Task: estimate the B3LYP result for rhombohedral ordered In₀.₇₅Al₀.₂₅Sb₀.₇₅As₀.₂₅ [R3m].
Answer: theoretical smallest direct gap 0.801 eV

Task: estimate the HSE06@PBE result for orthorhombic ZrGeO₄ [P2₁2₁2].
Answer: theoretical smallest direct gap 4.511 eV